Calculated properties

We ran HSE06 on an In–Fe defect pair (In_{Ga}–Fe_{Ga}) in beta-Ga₂O₃ [C2/m] (charge +1, spin 2, on the Ga site with 6 O at a mean 2.00 Å and the Ga site with 6 O at a mean 2.00 Å, about C1 symmetry, nucleus: Fe with 6 O at 1.82 to 2.10 Å, part of the defect and with the most spin) (remark: transition-metal guests' couplings missed their lab check; the ground state is unsure; the orbital term is left out, and may be large) and found that its ⁵⁷Fe hyperfine principal value of smallest magnitude is -10.8 MHz, its principal component of the ⁵⁷Fe hyperfine tensor (second largest in magnitude) is -18.6 MHz, its largest-magnitude principal value of the ⁵⁷Fe hyperfine tensor is -21.8 MHz and its core-polarization contribution to the ⁵⁷Fe isotropic hyperfine coupling constant is -31.5 MHz.